Crystal & Symmetry & System & Functional & Result \\
\hline
HfSe2 & R-3m & at 0.5 GPa & rev-vdW-DF2 & lowest optical phonon at the zone centre (negative if imaginary) 91.42 cm⁻¹; mean lattice thermal conductivity at 300 K 7.415 W/(m K); lattice thermal conductivity across the c axis at 300 K 10.08 W/(m K); lattice thermal conductivity along the c axis at 300 K 2.087 W/(m K); mean lattice thermal conductivity at 300 K with a single isotope of each element 7.480 W/(m K) \\
Sc₄HgAs₄S & R3m, #160 & - & MACE-MPA-0 (machine-learned potential) & lowest optical phonon at the zone centre (negative if imaginary) 10.86 cm⁻¹ \\
ZnCuIrBa & R3m, #160 & - & r2SCAN & lowest optical phonon at the zone centre (negative if imaginary) 44.21 cm⁻¹ \\
Sn₂NaAgBr₆ & R3, #146 & constrained to the AgNaSn₂Cl₆ lattice & HSE06 & lowest optical phonon at the zone centre (negative if imaginary) 29.79 cm⁻¹ \\
V₃TaC₄ & Pm-3m, #221 & - & GFN1-xTB (tight binding) & lowest optical phonon at the zone centre (negative if imaginary) 156.8 cm⁻¹ \\
CdMgH₂O₂F₂ & Pm, #6 & - & r2SCAN & lowest optical phonon at the zone centre (negative if imaginary) 109.9 cm⁻¹; mean electronic relative permittivity 2.582; long-wavelength refractive index (mean over directions) 1.607 \\
Al₃NiRh₂Ti₂Hf & Amm2, #38 & - & MACE-MPA-0 (machine-learned potential) & lowest optical phonon at the zone centre (negative if imaginary) 106.3 cm⁻¹ \\
NiAs-type ScTe & P63/mmc & -2% uniaxial strain along [1-100] & PBEsol & lowest optical phonon at the zone centre (negative if imaginary) 119.8 cm⁻¹ \\
K₂Cs₂OAt₂ & I4/mmm, #139 & - & PBE0 & lowest optical phonon at the zone centre (negative if imaginary) 27.44 cm⁻¹ \\
ZnHg₆S₂Se₅ & R3m, #160 & +2.25% [0001]/[1-100] shear strain & r2SCAN & lowest optical phonon at the zone centre (negative if imaginary) 13.00 cm⁻¹ \\
TlAg₂PO₄ & I-42m, #121 & constrained to the Na₂TlPO₄ lattice & SevenNet-l3i5+D3(BJ) (machine-learned potential) & lowest optical phonon at the zone centre (negative if imaginary) -55.37 cm⁻¹ \\
Zn₅AgNi & P4/mmm, #123 & - & PBEsol & lowest optical phonon at the zone centre (negative if imaginary) 66.87 cm⁻¹ \\